RuPb in Pm3̄m
functional: LDA
remark: doubtful
average DOS within approximately ±0.2 eV of the Fermi level: 0.295 states/eV per atom

Sr2CaAg3 in P4/mmm
functional: BLYP
average DOS within approximately ±0.2 eV of the Fermi level: 0.816 states/eV per atom

Ti2ZrC in C2/m
functional: optB88-vdW
average DOS within approximately ±0.2 eV of the Fermi level: 0.920 states/eV per atom

Hf₂MoSiC₄ in P3m1, +1.5% [11̄00] uniaxial strain
functional: PBEsol
average DOS within approximately ±0.2 eV of the Fermi level: 0.281 states/eV per atom
uniaxial stress σ (positive in tension): 2.872 GPa

CdPt₅As in P4/mmm
functional: r²SCAN
average DOS within approximately ±0.2 eV of the Fermi level: 0.411 states/eV per atom

CdPtSn2O6 in Cmmm, +1.5% uniaxial strain along [001], other dimensions held
functional: r²SCAN
average DOS within approximately ±0.2 eV of the Fermi level: 0.064 states/eV per atom
strain-induced change in total energy: 2.541 meV/atom
uniaxial stress σ (positive in tension): 4.237 GPa

TiNbC₂ in R3m, same cell size and shape as TiCrC₂
functional: HSE06
average DOS within approximately ±0.2 eV of the Fermi level: 0.289 states/eV per atom
⟨v_F⟩: 4.910 10⁵ m/s

Ge6SiC in R3m, -0.5% uniaxial strain along [0001]
functional: PBEsol
average DOS within approximately ±0.2 eV of the Fermi level: 0.083 states/eV per atom
strain-induced change in total energy: 0.272 meV/atom
uniaxial stress σ (positive in tension): -0.888 GPa

InCdVBr6 in P312
functional: LDA
average DOS within approximately ±0.2 eV of the Fermi level: 0.596 states/eV per atom
degree of spin polarisation around E_F: 98.75 %
largest local magnetic moment (spin contribution): 2.255 Bohr magnetons

TaPt₂ in Cmcm, +1.5% axial strain along [100] at fixed cross-section
functional: optB88-vdW
average DOS within approximately ±0.2 eV of the Fermi level: 0.421 states/eV per atom
strain-induced change in total energy: 4.342 meV/atom
uniaxial stress σ (positive in tension): 5.734 GPa

Hf3Si2 in P4/mbm, -3% biaxial strain in the (110) plane
functional: PBEsol
average DOS within approximately ±0.2 eV of the Fermi level: 0.642 states/eV per atom
strain-induced change in total energy: 29.50 meV/atom
average in-plane stress (tensile positive): -9.559 GPa

YPtInAl4 in P4/mmm
functional: HSE06
average DOS within approximately ±0.2 eV of the Fermi level: 0.322 states/eV per atom

PtPbBiO₆ in P312, under biaxial strain of +2.4% in the (0001) plane, other dimensions fixed
functional: LDA
average DOS within approximately ±0.2 eV of the Fermi level: 0.464 states/eV per atom

rock-salt InAs in Fm-3m
functional: optB88-vdW
average DOS within approximately ±0.2 eV of the Fermi level: 0.636 states/eV per atom
⟨v_F⟩: 7.869 10⁵ m/s

PtIr₂Cu₃ in P6̄m2
functional: LDA (VWN)
average DOS within approximately ±0.2 eV of the Fermi level: 1.077 states/eV per atom

WFe₃Si₂ in P4/mmm, +0.75% [100] uniaxial strain
functional: HSE12
average DOS within approximately ±0.2 eV of the Fermi level: 0.238 states/eV per atom
strain-induced change in total energy: 0.801 meV/atom
uniaxial stress σ (positive in tension): 3.470 GPa

CaCoSn in P4/nmm
functional: r²SCAN
average DOS within approximately ±0.2 eV of the Fermi level: 0.551 states/eV per atom
degree of spin polarisation around E_F: -13.19 %
largest local magnetic moment (spin contribution): 1.684 Bohr magnetons

SrCuGe in P63/mmc, +0.8% biaxial strain in the (11-20) plane
functional: LDA
average DOS within approximately ±0.2 eV of the Fermi level: 0.764 states/eV per atom
strain-induced change in total energy: 0.709 meV/atom
average in-plane stress (tensile positive): 0.741 GPa

Zr₃AgZn₂ in P4/mmm, +0.8% equibiaxial strain in (001)
functional: PBEsol
average DOS within approximately ±0.2 eV of the Fermi level: 0.662 states/eV per atom
strain-induced change in total energy: 0.460 meV/atom
average in-plane stress (tensile positive): 0.510 GPa

TiMoWAl in P4mm
functional: BEEF-vdW
average DOS within approximately ±0.2 eV of the Fermi level: 0.584 states/eV per atom
⟨v_F⟩: 2.792 10⁵ m/s

Hf₂Nb₂Cu in I4/mmm
functional: PBEsol
average DOS within approximately ±0.2 eV of the Fermi level: 0.981 states/eV per atom
G_H: 52.64 GPa
Hill Young's modulus E_H: 140.8 GPa
c11: 223.8 GPa
c12: 113.2 GPa
c13: 114.2 GPa

TaAu in P4/mmm
functional: HSE06
average DOS within approximately ±0.2 eV of the Fermi level: 0.519 states/eV per atom
⟨v_F⟩: 7.839 10⁵ m/s

YTiNbIr₂ in I4̄m2
functional: LDA
average DOS within approximately ±0.2 eV of the Fermi level: 0.670 states/eV per atom

TaPd in P4/nmm, -1.5% equibiaxial strain in (001)
functional: LDA
average DOS within approximately ±0.2 eV of the Fermi level: 0.565 states/eV per atom

Nb2Cr3Mo in R-3m, +0.5% biaxial strain in the (0001) plane
functional: AM05
average DOS within approximately ±0.2 eV of the Fermi level: 1.227 states/eV per atom

AuInAg₂ in P4mm
functional: r2SCAN+D3(BJ)-ATM
average DOS within approximately ±0.2 eV of the Fermi level: 0.322 states/eV per atom

In₄AsBi₃ in R3m
functional: optPBE-vdW
average DOS within approximately ±0.2 eV of the Fermi level: 0.137 states/eV per atom

CdCuOS in P4/nmm, -0.75% equibiaxial strain in (100)
functional: r²SCAN
average DOS within approximately ±0.2 eV of the Fermi level: 0.244 states/eV per atom
strain-induced change in total energy: 0.447 meV/atom
average in-plane stress (tensile positive): -0.746 GPa

BaPtGa₃ in I4mm
functional: HSE12s
average DOS within approximately ±0.2 eV of the Fermi level: 0.415 states/eV per atom

Pd₂InAl in P4/mmm
functional: WC
average DOS within approximately ±0.2 eV of the Fermi level: 0.337 states/eV per atom

L10 AuCu in P4/mmm, +1% uniaxial strain along [100]
functional: PBEsol
average DOS within approximately ±0.2 eV of the Fermi level: 0.285 states/eV per atom
⟨v_F⟩: 9.542 10⁵ m/s
uniaxial stress σ (positive in tension): 1.092 GPa

Mg₃TiAg₄ in P4/mmm, same cell size and shape as Mg₃ScAg₄
functional: r²SCAN
average DOS within approximately ±0.2 eV of the Fermi level: 0.588 states/eV per atom